[DFT-PBEsol] Ba2CN2BrCl (Cm): bulk elastic modulus = 38 GPa